Compound; Symmetry; Case; expt.; Functional; Result
SnHgSe2 (tin mercury selenide); -; free-standing 2D crystal, two layers, parallel, Se over a hollow; -; r2SCAN+D3(BJ); "lattice constant a 4.210 Å; mean distance to the nearest neighbour 2.674 Å; height between the outermost atoms 13.10 Å; spacing of the two layers' centres 8.040 Å"
WVS4 (tungsten vanadium sulfide); Cmm2, #35; -; -; r2SCAN+D3(BJ); "lattice constant a 3.177 Å; lattice constant b 12.11 Å; lattice constant c 5.491 Å; density 5.705 g/cm³; mean distance to the nearest neighbour 2.357 Å; mean distance from V to its 6 nearest neighbours 2.351 Å"
Heusler MnCo2Si; Fm-3m, #225; -; a = 5.654 Å (bulk); PBEsol; "lattice constant a 5.560 Å; density 7.765 g/cm³; mean distance to the nearest neighbour 2.407 Å; mean distance from Si to its 8 nearest neighbours 2.407 Å"
Ga2B2N3Sb; R3m, #160; -; -; r2SCAN+rVV10; "lattice constant a 2.859 Å; lattice constant c 39.19 Å; density 5.832 g/cm³; mean distance to the nearest neighbour 1.787 Å; mean distance from Ga to its nearest neighbour 1.918 Å"
NbSnAs (niobium tin arsenide); P4/nmm, #129; -; -; r2SCAN; "lattice constant a 3.836 Å; lattice constant c 8.135 Å; density 7.950 g/cm³; mean distance to the nearest neighbour 2.716 Å; mean distance from Sn to its 8 nearest neighbours 2.835 Å"
SnAsSe3; -; free-standing 2D crystal, two layers, turned 180°, Se over a deeper Se; -; r2SCAN+D3(BJ); "lattice constant a 3.848 Å; mean distance to the nearest neighbour 2.702 Å; height between the outermost atoms 16.12 Å; spacing of the two layers' centres 9.513 Å"
A15 V3Pt; Pm-3n; -; a = 4.814 Å (A15); r2SCAN; "lattice constant a 4.783 Å; density 10.56 g/cm³; mean distance to the nearest neighbour 2.462 Å; mean distance from Pt to its 12 nearest neighbours 2.674 Å"
WAs (tungsten arsenide); Pnma, #62; -; -; r2SCAN; "lattice constant a 6.108 Å; lattice constant b 3.396 Å; lattice constant c 6.295 Å; density 13.16 g/cm³; mean distance to the nearest neighbour 2.552 Å; mean distance from W to its 8 nearest neighbours 2.661 Å"
chalcopyrite CuBSe2; I-42d, #122; -; -; HSE06; "lattice constant a 5.322 Å; lattice constant c 9.578 Å; density 5.688 g/cm³; mean distance to the nearest neighbour 2.160 Å; mean distance from Se to its 2 nearest neighbours 2.078 Å"
intermetallic Fe2Pd3Au; Cmmm, #65; -; -; PBEsol; "lattice constant a 3.865 Å; lattice constant b 11.53 Å; lattice constant c 3.799 Å; density 12.32 g/cm³; mean distance to the nearest neighbour 2.643 Å; mean distance from Fe to its 12 nearest neighbours 2.698 Å"
neptunyl fluoride; -; free-standing 2D crystal; -; rev-vdW-DF2; "lattice constant a 4.188 Å; mean distance to the nearest neighbour 2.033 Å; height between the outermost atoms 3.551 Å"
MoSi2-type Au2Al; -; -; -; PBEsol; "lattice constant a 3.331 Å; lattice constant c 8.731 Å; density 14.43 g/cm³; mean distance to the nearest neighbour 2.724 Å; mean distance from Al to its 14 nearest neighbours 2.936 Å"
intermetallic Nb2Co2In; P4/mbm, #127; -; -; r2SCAN; "lattice constant a 7.026 Å; lattice constant c 3.070 Å; density 9.169 g/cm³; mean distance to the nearest neighbour 2.579 Å; mean distance from In to its 14 nearest neighbours 2.963 Å"
CsRhS2 (cesium rhodium sulfide); R-3m, #166; -; -; r2SCAN; "lattice constant a 3.747 Å; lattice constant c 22.16 Å; density 5.546 g/cm³; mean distance to the nearest neighbour 2.666 Å; mean distance from Rh to its 6 nearest neighbours 2.432 Å"
tantalum diselenide; -; free-standing 2D crystal, two layers, parallel, Se over Se; -; r2SCAN+D3(BJ); "lattice constant a 3.487 Å; mean distance to the nearest neighbour 2.591 Å; height between the outermost atoms 10.12 Å; spacing of the two layers' centres 6.859 Å"
yttrium fluoroselenide; C2/m, #12; -; -; HSE06; "lattice constant a 9.763 Å; lattice constant b 4.001 Å; lattice constant c 6.852 Å; density 4.862 g/cm³; mean distance to the nearest neighbour 2.489 Å; β of the conventional cell 107.5 °"